CaY<sub>2</sub>Ni<sub>4</sub>In<sub>2</sub> (C2/m, no. 12) / r2SCAN / V<sub>zz</sub> at the In nucleus 17.9 ×10²¹ V/m² / electric field gradient asymmetry η at the indium nucleus 0.05 / In quadrupolar coupling constant C<sub>Q</sub> (absolute value) 334 MHz / frequency of the uppermost In NQR line 55.7 MHz